Simulation summary

Task: estimate the PET-OMat-S+D3(BJ) (machine-learned potential) result for KLaNBr (R3m) (+1.6% biaxial strain in the (11-20) plane, other dimensions held).
Answer: E_strain 3.873 meV per atom and average in-plane normal stress (+ tensile, − compressive) 1.497 GPa

Task: estimate the AM05 result for WGeSi (Amm2) (+2% uniaxial strain along [010]).
Answer: E_strain 7.207 meV per atom and tension-positive uniaxial stress 8.165 GPa

Q: What does PET-OMat-S (machine-learned potential) give for sulvanite-type copper tantalum selenide (#215) (+1.6% axial strain in the [111] direction)?
A: The E_strain is 0.735 meV per atom and the tension-positive uniaxial stress is 0.648 GPa.

Task: estimate the PET-OMat-S+D3(BJ) (machine-learned potential) result for HfZr3Se8 (#164) (under biaxial strain of -0.8% in the (0001) plane).
Answer: E_strain 1.246 meV per atom and average in-plane normal stress (+ tensile, − compressive) -1.060 GPa

Q: What does r²SCAN give for B3PAs2 (#44) (+2.4% (100) biaxial strain, out-of-plane dimension fixed)?
A: The E_strain is 18.03 meV per atom and the average in-plane normal stress (+ tensile, − compressive) is 8.872 GPa.

Task: estimate the SevenNet-0 (machine-learned potential) result for CePdGa6 (#123) (under biaxial strain of -1% in the (100) plane).
Answer: E_strain 0.904 meV per atom and average in-plane normal stress (+ tensile, − compressive) -0.770 GPa

Task: estimate the PBE+D3 result for B2AlP2As (P3m1) (+1.2% uniaxial strain along [0001]).
Answer: E_strain 1.930 meV per atom and tension-positive uniaxial stress 3.373 GPa

Task: estimate the r²SCAN result for brookite titanium dioxide (#61) (+3.6% shear, axes [010] and [001]).
Answer: E_strain 4.262 meV per atom and shear stress 3.539 GPa

Task: estimate the r²SCAN result for calcium sulfate (#216) (+2% axial strain in the [111] direction).
Answer: E_strain 0.805 meV per atom and tension-positive uniaxial stress 0.527 GPa

Q: What does PET-OMAD-S+D3(BJ) (machine-learned potential) give for sanmartinite (zinc tungstate) (+1.5% shear, axes [100] and [010])?
A: The E_strain is 0.252 meV per atom and the shear stress is 0.501 GPa.

Q: What does LDA (VWN) give for Sc2Ge2Se2S3 (#156) (under biaxial strain of +1% in the (0001) plane) (remark: doubtful: it includes the strain energy of another functional's geometry)?
A: The E_strain is 12.18 meV per atom.

Q: What does PET-OMat-S (machine-learned potential) give for Ba2TaSnO6 (#123) (+2.4% (100) biaxial strain, out-of-plane dimension fixed)?
A: The E_strain is 13.22 meV per atom and the average in-plane normal stress (+ tensile, − compressive) is 5.482 GPa.

Q: What does MACE-MPA-0 (machine-learned potential) give for ZrNbTi2O8 (C222) (+2.4% biaxial strain in the (010) plane, other dimensions held)?
A: The E_strain is 15.52 meV per atom and the average in-plane normal stress (+ tensile, − compressive) is 7.388 GPa.

Task: estimate the GFN1-xTB (tight binding) result for SiSn (Pmma) (+1.5% biaxial strain in the (001) plane).
Answer: E_strain 2.758 meV per atom and average in-plane normal stress (+ tensile, − compressive) 1.129 GPa

Task: estimate the MACE-MPA-0+D3(BJ) (machine-learned potential) result for 2H-tungsten diselenide (under biaxial strain of +2% in the (0001) plane).
Answer: E_strain 10.65 meV per atom and average in-plane normal stress (+ tensile, − compressive) 4.002 GPa

Q: What does PET-OMat-S (machine-learned potential) give for CaCu5 (#191) (under biaxial strain of -0.5% in the (11-20) plane)?
A: The E_strain is 0.355 meV per atom and the average in-plane normal stress (+ tensile, − compressive) is -0.763 GPa.

Task: estimate the MEAM (force field) result for MnCo7 (#123) (under biaxial strain of -2% in the (110) plane).
Answer: E_strain 10.38 meV per atom and average in-plane normal stress (+ tensile, − compressive) -7.766 GPa

Task: estimate the GFN1-xTB (tight binding) result for Ga2AlAs3 (Imm2) (+1.6% biaxial strain in the (001) plane).
Answer: E_strain 2.892 meV per atom and average in-plane normal stress (+ tensile, − compressive) 1.185 GPa

Task: estimate the GGA-PBEsol result for IrCoSi2 (P21) (+3.6% biaxial strain in the (001) plane).
Answer: E_strain 28.62 meV per atom and average in-plane normal stress (+ tensile, − compressive) 10.26 GPa

Q: What does MACE-MPA-0 (machine-learned potential) give for BaCaHfTiO6 (#82) (-4.5% (001) biaxial strain, out-of-plane dimension fixed)?
A: The E_strain is 67.68 meV per atom and the average in-plane normal stress (+ tensile, − compressive) is -20.30 GPa.

Q: What does MACE-MPA-0+D3(BJ) (machine-learned potential) give for HfGeSi2O8 (#119) (under biaxial strain of -0.8% in the (001) plane)?
A: The E_strain is 1.693 meV per atom and the average in-plane normal stress (+ tensile, − compressive) is -3.426 GPa.

Task: estimate the GFN1-xTB (tight binding) result for Ga5AlN6 (#8) (under biaxial strain of +3% in the (001) plane).
Answer: E_strain 11.92 meV per atom and average in-plane normal stress (+ tensile, − compressive) 4.781 GPa

Q: What does PBE+D3(BJ) give for BiSbTe3 (#26) (under biaxial strain of -0.8% in the (001) plane)?
A: The E_strain is 0.905 meV per atom and the average in-plane normal stress (+ tensile, − compressive) is -0.541 GPa.

Task: estimate the GGA-PBE result for W2MoO9 (#164) (under biaxial strain of +2% in the (0001) plane).
Answer: E_strain 9.557 meV per atom and average in-plane normal stress (+ tensile, − compressive) 5.579 GPa